Hf2P3I3 [Pm] (+2% biaxial strain in the (001) plane) was studied in rev-vdW-DF2, where its computed electronic band gap equals 0.24 eV.

SrScC4 [C2/m] was studied in DFT-PBEsol, where its mean atomic volume equals 13.9 Å^3/atom.